| formula | space group | case | theory | density of states within about 0.2 eV of the Fermi level [states/eV per atom] |
|---|---|---|---|---|
| 1T-titanium(IV) selenide | #164 | two-dimensional crystal, 2 monolayers | DFT (LDA) | 0.301 |